Simulation summary

Within DFT-LDA, a niobium substitutional on tin (NbSn) in thoreaulite (Ta2SnO6) (on 1 of 4 sublattice sites) is found to have a calculated largest eigenvalue gap in the neighborhood of the Fermi level of 1.712 eV and a calculated occupied-unoccupied gap of 0.185 eV.

In the lab, GaAs (phase not stated) shows a band gap of 1.42 eV (crystalline material). SC16 gallium arsenide was studied in r2SCAN0, where its calculated largest eigenvalue gap in the neighborhood of the Fermi level equals 0.745 eV and its calculated occupied-unoccupied gap equals 0.745 eV.

A phosphorus substitutional on oxygen (PO) (1-fold site) in monoclinic Ag1 Cr1 F1 O3 (C2/m, monoclinic) (on 1 of 12 sublattice sites) was studied in DD-RSH-CAM (remark: doubtful: the cells may be in different spin or electronic states, so their differences needn't come from the stated change), where its calculated largest eigenvalue gap in the neighborhood of the Fermi level equals 2.114 eV, its calculated occupied-unoccupied gap equals 2.114 eV and its highest spin magnetic moment among all atomic sites equals 1.356 μ_B.

trigonal Pt1 S4 Sn1 (P-3m1, trigonal) was studied in ωB97X, where its calculated largest eigenvalue gap in the neighborhood of the Fermi level equals 5.775 eV and its calculated occupied-unoccupied gap equals 5.775 eV.

Within DFT (PBEsol), monoclinic Ba2 Br2 Hg1 O2 (C2/m, monoclinic) is found to have a calculated largest eigenvalue gap in the neighborhood of the Fermi level of 3.426 eV and a calculated occupied-unoccupied gap of 3.426 eV.

CsVCl6 (F-43m) was studied in DD-PBE0, where its calculated largest eigenvalue gap in the neighborhood of the Fermi level equals 3.289 eV and its calculated occupied-unoccupied gap equals 3.289 eV.

A neutral zinc antisite on the tellurium site (ZnTe) in orthorhombic ordered ZnSe0.75Te0.25 (Amm2, orthorhombic) (32 atoms/cell) was studied in DD-RSH-CAM, where its calculated largest eigenvalue gap in the neighborhood of the Fermi level equals 0.830 eV, its calculated occupied-unoccupied gap equals 0.000 eV, its net spin magnetic moment per cell equals 2 μ_B and its highest spin magnetic moment among all atomic sites equals 0.235 μ_B.

tetragonal Ag1 Cu2 Se4 V1 (P-42m, tetragonal) was studied in hybrid DFT (HSE06), where its calculated largest eigenvalue gap in the neighborhood of the Fermi level equals 1.621 eV and its calculated occupied-unoccupied gap equals 1.621 eV.

Within hybrid DFT (HSE06), P substituting for S (2-fold site) in a sheet of Sn2S3 (1 in 18) is found to have a calculated largest eigenvalue gap in the neighborhood of the Fermi level of 0.811 eV and a calculated occupied-unoccupied gap of 0.000 eV.

monoclinic Ag1 Ba1 Bi1 S3 (P21/m, monoclinic) was studied in hybrid DFT (HSE06), where its calculated largest eigenvalue gap in the neighborhood of the Fermi level equals 1.891 eV and its calculated occupied-unoccupied gap equals 1.891 eV.

Within DFT (r2SCAN), a selenium substitutional on oxygen (SeO) (site 3 of 5) in triclinic CaGe2O5 (Se doping level: 5%) is found to have a calculated largest eigenvalue gap in the neighborhood of the Fermi level of 2.820 eV and a calculated occupied-unoccupied gap of 2.820 eV.

Within rev-vdW-DF2, the neutral hafnium vacancy (VHf) in trigonal Hf1 S6 Sn2 (P-3m1, trigonal) (36 atoms/cell) (remark: doubtful: the moment doesn't fit the electron count, so bands are partly filled on this k-mesh) is found to have a calculated largest eigenvalue gap in the neighborhood of the Fermi level of 0.520 eV and a calculated occupied-unoccupied gap of 0.000 eV.

Within LMBJ, the neutral phosphorus vacancy (VP) (4-fold site) in monoclinic Ca1 P4 (P21/c, monoclinic) (30 atoms/cell) is found to have a calculated largest eigenvalue gap in the neighborhood of the Fermi level of 0.606 eV and a calculated occupied-unoccupied gap of 0.606 eV.

An oxygen substitutional on nitrogen (ON) (next to 4 Al and 2 Ga) in monoclinic Al5 Ga2 N7 (C2/m, monoclinic) (on 1 of 21 sublattice sites) was studied in hybrid DFT (HSE06), where its calculated largest eigenvalue gap in the neighborhood of the Fermi level equals 4.049 eV and its calculated occupied-unoccupied gap equals 0.000 eV.

Experimentally, SrAl4O7 (C2/c) has an optical gap of 5.11 eV (powder, doped with 15% Dy3+, combustion synthesis, UV absorption). Within revM06, a tantalum substitutional on aluminum (TaAl) (site 2 of 2) in monoclinic SrAl4O7 (strontium dialuminate) (C2/c, monoclinic) (on 1 of 8 sublattice sites) is found to have a calculated largest eigenvalue gap in the neighborhood of the Fermi level of 3.876 eV and a calculated occupied-unoccupied gap of 3.708 eV.

Within HISS, a tungsten substitutional on molybdenum (WMo) (site 2 of 2) in rhombohedral Mo1 O6 Y3 (R-3, rhombohedral) (on 1 of 4 sublattice sites) is found to have a calculated largest eigenvalue gap in the neighborhood of the Fermi level of 3.219 eV, a calculated occupied-unoccupied gap of 3.219 eV and a highest spin magnetic moment among all atomic sites of 2.050 μ_B.